At the DFT (r2SCAN) level, sulfur solute at the Σ7 CSL symmetric tilt boundary (321)[-111] in fcc copper (one Cu atom replaced by solute per 0.96 nm² of GB, 0.5 Å from the boundary plane) (remark: this method missed its lab check) shows an energy of the segregated solute minus that of the solute on a substitutional site in bulk Cu of -0.57 eV.